First-principles data

TiC(0001) [#194] (17.2 Å film) was studied in rVV10 (remark: doubtful: it includes the strain energy of another functional's geometry), where its surface energy equals 1.94 J/m2. Measurements on TiC (Fm-3m) find a mean surface energy of 1.19 J/m² (face). bcc Mo(110) (6.7 Å film) was studied in DFT-PBEsol (remark: doubtful: it includes the strain energy of another functional's geometry), where its surface energy equals 3.26 J/m2. Experiment gives Mo (Im-3m) a mean surface energy of 1.96 J/m² (at melting point).